## TiNiCuIn [F-43m], (100) surface, ending in half a plane of NiCu over TiIn
DFT (r2SCAN) results
mean in-plane tensile surface stress: 1.9 N/m

## Ca3LaIr [C2/m], (110) surface, ending in 2 Ca over Ir
DFT (r2SCAN) results
mean in-plane tensile surface stress: 0.7 N/m

## niobium phosphide NbP2 [C2/m], (20-1) surface plane, P-terminated, with P and Nb beneath
DFT (r2SCAN) results
mean in-plane tensile surface stress: 0.4 N/m

## B2 YAu, (111) surface plane, terminated by a half layer of Au, with Y beneath
DFT (r2SCAN) results
mean in-plane tensile surface stress: 1.6 N/m

## intermetallic NpGa2 [P6/mmm], (10-10) surface plane, Ga-terminated, with Np beneath
DFT (r2SCAN) results
mean in-plane tensile surface stress: 2.6 N/m

## scandium carbide Sc3C [R-3m], (0001) surface plane, terminated by a half layer of C, with Sc beneath
DFT (r2SCAN) results
mean in-plane tensile surface stress: -0.2 N/m

## AgAsSeS [Pm], (010) surface plane, terminated by a half layer of AgSe, with AsS beneath
DFT (r2SCAN) results
mean in-plane tensile surface stress: 0.2 N/m

## barium selenide BaSe [Pm-3m], (211) surface plane, terminated by a half layer of BaSe, with BaSe beneath
r2SCAN+rVV10 results
mean in-plane tensile surface stress: 1.8 N/m

## barium ruthenium iridium oxide Ba4RuIr2O10 [Cmc21], (010) surface plane, terminated by 2 O, with 2 Ba and RuIrO2 beneath
DFT (r2SCAN) results
mean in-plane tensile surface stress: 0.9 N/m

## Mn3WO6 [R-3], (01-12) surface, ending in MnO2 over Mn
r2SCAN+U results
mean in-plane tensile surface stress: -0.8 N/m

## intermetallic TiNbFe4 [F-43m], (110) surface plane, terminated by a half layer of Fe, with TiNbFe2 beneath
DFT (r2SCAN) results
mean in-plane tensile surface stress: 1.6 N/m

## iron aluminum silicide Fe5Al4Si [P4/mmm], (105) surface plane, Fe5Al4Si-terminated, with Fe5Al4Si beneath
DFT (r2SCAN) results
mean in-plane tensile surface stress: 0.9 N/m

## CsUZrTe5 [Pmma], (010) surface, ending in half a plane of Cs over 2 Te
r2SCAN+rVV10 results
mean in-plane tensile surface stress: 0.0 N/m

## intermetallic HoPdGa [Pnma], (101) surface plane, HoPd-terminated, with Ho beneath
DFT (r2SCAN) results
mean in-plane tensile surface stress: 1.2 N/m

## Y11Ni4In9 [Cmmm], (100) surface, ending in half a plane of Y over Y
DFT (r2SCAN) results
mean in-plane tensile surface stress: 0.3 N/m

## η-Mo4Co2C, (100) surface plane, terminated by a half layer of Mo, with Mo beneath
DFT (r2SCAN) results
mean in-plane tensile surface stress: 1.1 N/m

## Y4CON2 [I4/mmm], (100) surface plane, Y4CON2-terminated, with Y4CON2 beneath
DFT (r2SCAN) results
mean in-plane tensile surface stress: 2.5 N/m

## intermetallic Li13Sn5 [P-3m1], (10-11) surface plane, terminated by a half layer of Sn, with Li, Li, Li, Li, Sn, Li, Li and Sn beneath
DFT (r2SCAN) results
mean in-plane tensile surface stress: 0.2 N/m

## Y2AlSi2 [Immm], (011) surface, ending in YSi over Al
DFT (r2SCAN) results
mean in-plane tensile surface stress: 2.5 N/m

## C15 HfCr2, (100) surface plane, terminated by a half layer of Cr, with Hf beneath
DFT (r2SCAN) results
mean in-plane tensile surface stress: -0.2 N/m

## ReOF4 [C2/c], (20-1) surface plane, F-terminated, with OF beneath
r2SCAN+rVV10 results
mean in-plane tensile surface stress: 0.1 N/m

## RbYS2 [R-3m], (10-14) surface, ending in S over RbY
r2SCAN+rVV10 results
mean in-plane tensile surface stress: 0.6 N/m

## yttrium cobalt boride YCo4B4 [P42/nmc], (101) surface plane, terminated by a half layer of Y2B2, with Co beneath
DFT (r2SCAN) results
mean in-plane tensile surface stress: 3.5 N/m

## chalcopyrite AgAlS2, (110) surface plane, S-terminated, with AgAl beneath
DFT (r2SCAN) results
mean in-plane tensile surface stress: 0.5 N/m